Computed values

| Compound | Symmetry | Method | Frequency of the lowest Γ-point optical mode (negative values denote imaginary frequencies) [cm⁻¹] |
|---|---|---|---|
| ordered Hf0.5Ti0.5As0.5P0.5 | P6_3mc | PBEsol | 88.98 |